First-principles data

With DFT (r2SCAN), we obtain for migration of the indium interstitial in cubic Sc<sub>2</sub>O<sub>3</sub> [Ia-3, cubic] (bixbyite, charge state +3) a migration barrier for 3D diffusion of 1.49 eV.

Calculations on the random-alloy phase of (Sr<sub>x</sub>Ca<sub>1−x</sub>)<sub>2</sub>CuO<sub>3</sub> (x = 0.9) [Immm, orthorhombic] with DFT (r2SCAN) yield an average first-neighbour Sr–O interatomic distance of 2.59 angstrom and an average first-neighbour Ca–O interatomic distance of 2.52 angstrom.